DFT results

Compound  Space group  System  Method  Remark  Result
Ca$_{4}$La  R$\bar{3}$m  -  vdW-DF3-opt2  -  density of states within about 0.2 eV of the Fermi level 1.534 states/eV per atom
CoPdZn2  P4/mmm  (110) surface, 4.1 Å film  PBEsol  -  density of states within about 0.2 eV of the Fermi level 0.759 states/eV per atom; spin polarisation near the Fermi level -39.24 %; largest spin moment on one atom 1.426 μB
Y$_{5}$CuGa$_{4}$ (101) surface  P4/mmm  d$_{slab}$ = 3.4 Å  HISS  -  density of states within about 0.2 eV of the Fermi level 0.841 states/eV per atom
MgNi$_{2}$Si$_{2}$  -  (100) film, approximately 11 Å thick, indexed in the ordered unit cell, with Cd on the outermost Mg sites  r2SCAN  -  density of states within about 0.2 eV of the Fermi level 0.419 states/eV per atom
TaRh$_{2}$  Cmcm  -  MGGAC  -  density of states within about 0.2 eV of the Fermi level 0.632 states/eV per atom
InSn$_{3}$Bi (001) surface  P2$_{1}$/m  d$_{slab}$ = 8.7 Å  LDA  -  density of states within about 0.2 eV of the Fermi level 0.547 states/eV per atom
ε-Ti2N  P42/mnm  -  BEEF-vdW  -  density of states within about 0.2 eV of the Fermi level 0.490 states/eV per atom
RhNiCu2  C2/m  (010) surface, 7.7 Å film  r2SCAN  -  density of states within about 0.2 eV of the Fermi level 0.913 states/eV per atom; spin polarisation near the Fermi level -53.35 %; largest spin moment on one atom 0.967 μB
Mg$_{3}$ScNi$_{4}$ (110) surface  P4/mmm  d$_{slab}$ = 10.9 Å  PBEsol  -  density of states within about 0.2 eV of the Fermi level 0.520 states/eV per atom
Ba2LaAg6  -  (10-10) film, about 7 Å thick ({11-20} on the underlying hexagonal axes)  HISS  doubtful  density of states within about 0.2 eV of the Fermi level 0.597 states/eV per atom
SrRuSn3  I4mm  (100) surface, 7.2 Å film  HSE06  -  density of states within about 0.2 eV of the Fermi level 0.560 states/eV per atom
ScGeO  -  (100) film, about 7 Å thick (on the ordered crystal's own axes)  HSE06  -  density of states within about 0.2 eV of the Fermi level 0.365 states/eV per atom